{"compound": "single F-for-O substitution in an amorphous InGaZnO4 model obtained by cooling at 270 K ps⁻¹", "system": "on O site, pre-defect bond distances to Ga/In/In = 1.82/2.14/2.32 Å", "method": "HSE06", "remark": "a learned potential made the glass; not checked against measurements; one site in one model", "(+1/-1) transition level below the conduction band [eV]": -0.74}
{"compound": "amorphous indium gallium zinc oxide (In:Ga:Zn = 4:2:3 in atomic ratio) with interstitial hydrogen", "system": "S1 (168-atom structural model)", "method": "r2SCAN", "remark": "a learned potential made the glass; not checked against measurements; the RPA puts such levels lower in energy; the trap may ionise in a larger cell", "EC − ε(+1/-1) with each charge state at its lowest-energy site [eV]": -1.16}
{"compound": "amorphous indium gallium zinc oxide (In:Ga:Zn = 1:2:1 in atomic ratio) with interstitial hydrogen", "system": "mean over samples", "method": "HSE06", "remark": "a learned potential made the glass; not checked against measurements; the RPA puts such levels lower in energy", "(+1/-1) CTL below the CBM (minimum-energy site for each charge, hydridic H only at -1) [eV]": -0.65, "EC − ε(+1/-1) with each charge state at its lowest-energy site [eV]": -0.43}
{"compound": "an O vacancy in amorphous In-Ga-Zn oxide (In:Ga:Zn = 2:1:1)", "system": "171-atom sample no. 2", "method": "HSE06", "remark": "a learned potential made the glass; not checked against measurements; the RPA puts such levels lower in energy; corrected for the glass's own relaxation", "EC − ε(+2/0) with each charge state at its lowest-energy site [eV]": -0.35}